Formula; Space group; Case; Method; Mean distance to the nearest neighbour [Å]; Distance between the film's outermost nuclei [Å]; Shortest distance between two atoms [Å]
BaSr; Fd-3m; (111) surface, 11.0 Å film; r2SCAN meta-GGA; 4.113; 9.757; 4.060
Zr2RhAu6; C2/m; (010) surface, 7.7 Å film; r2SCAN meta-GGA; 2.703; 6.132; 2.508
NbMn4P2(001); P42/mnm, no. 136; 3.6 Å thin film; r2SCAN meta-GGA; 2.255; 2.112; 2.118
TlPS3; Immm; (110) surface, 5.1 Å film; HSE06 hybrid DFT; 2.245; 2.498; 1.974
Fe3Co2Pt(10-10); P-3m1, no. 164; 7.0 Å thin film; GGA-PBEsol; 2.346; 5.630; 2.272
TiBi2(101); I4/mcm, no. 140; 11.2 Å thin film; r2SCAN meta-GGA; 2.851; 9.796; 2.713
ordered Sr0.5Ca0.5F(10-10); R-3m, no. 166; 11.8 Å thin film; r2SCAN meta-GGA; 2.278; 10.57; 2.103
CsLiCd3O4(010); Cm, no. 8; 7.5 Å thin film; GGA-PBEsol; 2.122; 6.190; 1.865
InAl2NAs2(010); Cm, no. 8; 7.5 Å thin film; r2SCAN meta-GGA; 2.100; 6.584; 1.785
CuAlSe2(101); P42/m, no. 84; 8.3 Å thin film; r2SCAN meta-GGA; 2.278; 7.329; 2.239
CaNbB4(11-20); P6/mmm, no. 191; 7.7 Å thin film; r2SCAN meta-GGA; 2.001; 7.254; 1.653
Ti2NbPd(110); P4/mmm, no. 123; 9.0 Å thin film; r2SCAN meta-GGA; 2.683; 6.671; 2.637